{"formula": "orthorhombic MgAl2O4", "sg": "Imma", "xc": "HSE06@PBE", "calculated band-gap energy [eV]": 6.58}
{"formula": "tetragonal BaFe2As2", "sg": "I4/mmm", "case": "-1.5% biaxial strain in the (110) plane", "xc": "MACE-MPA-0 (machine-learned potential)", "strain-induced change in total energy [meV atom⁻¹]": 4.119, "average in-plane stress (tensile positive) [GPa]": -2.284}
{"formula": "ZrNbNi2", "sg": "Pm", "xc": "DFT (r2SCAN)", "atomic volume [Å³ per atom]": 15.5}
{"formula": "orthorhombic Nb4AsP3", "sg": "Pmm2", "case": "+0.75% [010] uniaxial strain", "xc": "DFT-PBEsol", "atomic volume [Å³ per atom]": 16.0}
{"formula": "SrSi2", "sg": "P-3m1", "xc": "DFT-PBE", "D_calc [g cm⁻³]": 3.361, "average nearest-neighbor distance ⟨d_NN⟩ [Å]": 2.681, "unit-cell parameter a [Å]": 3.985, "c lattice constant [Å]": 5.165, "⟨d⟩ from the Sr site to its 6 NNs [Å]": 3.173, "experiment": "SrSi2 (phase not stated): density 3.35 g/cm³ (cubic)"}
{"formula": "monoclinic SnGeSi4N8", "sg": "Pm", "xc": "PET-OMAD-S (machine-learned potential)", "θ_D^el [K]": 627.8}
{"formula": "tetragonal AuBr", "sg": "P42/ncm", "case": "-4.5% [100] uniaxial strain", "xc": "MACE-MPA-0+D3(BJ) (machine-learned potential)", "frequency of the lowest Γ-point optical mode (negative values denote imaginary frequencies) [cm⁻¹]": 20.36}
{"formula": "NaMgF3", "sg": "Pnma", "case": "+1.5% biaxial strain in the (001) plane", "xc": "PET-OMat-S+D3(BJ) (machine-learned potential)", "strain-induced change in total energy [meV atom⁻¹]": 2.332, "average in-plane stress (tensile positive) [GPa]": 2.121}
{"formula": "Sr2V6O13", "sg": "Cm", "xc": "PBE+U", "unit-cell parameter a [Å]": 14.83, "unit cell dimension b [Å]": 3.962, "c lattice constant [Å]": 9.096, "lattice parameter β (conventional cell) [degrees]": 97.70}
{"formula": "rock salt TiN", "xc": "DFT (r2SCAN)", "electronic DOS in a window of about ±0.2 eV centered on the Fermi energy [states/eV per atom]": 0.397, "avg. Fermi velocity v_F [10⁵ m/s]": 7.454}
{"formula": "cubic KC", "sg": "F-43m", "xc": "TPSS", "remark": "doubtful: it includes the strain energy of another functional's geometry", "relative total energy (I41/acd phase taken as zero) [meV atom⁻¹]": 2897}
{"formula": "tetragonal Ba2TiNbO6", "sg": "P4/mmm", "xc": "revTPSS", "remark": "doubtful: it includes the strain energy of another functional's geometry", "formation energy [eV atom⁻¹]": -2.95}
{"formula": "monoclinic MgBeSe4", "sg": "P21/c", "xc": "rSCAN", "calculated band-gap energy [eV]": 1.57}
{"formula": "tetragonal MnFe2Ni9", "sg": "P4/mmm", "xc": "DFT-PBE", "unit-cell parameter a [Å]": 3.556, "c lattice constant [Å]": 10.65, "D_calc [g cm⁻³]": 8.569, "average nearest-neighbor distance ⟨d_NN⟩ [Å]": 2.498}
{"formula": "tetragonal Sc2AlN3", "sg": "I-4m2", "xc": "DFT (LDA)", "atomic volume [Å³ per atom]": 12.6}
{"formula": "trigonal In2PSb", "sg": "P3m1", "case": "ordered P3m1 structure with 50% unlike-atom pairs", "xc": "PET-OMat-S (machine-learned potential)", "total energy with respect to the P3m1 configuration with 25% unlike-atom pairs [meV atom⁻¹]": 1.148}